* Ta3Mo in P4/mmm: MACE-MPA-0 (machine-learned potential) ΔH_mix from the Im-3m end members Mo and Ta -68.29 meV atom⁻¹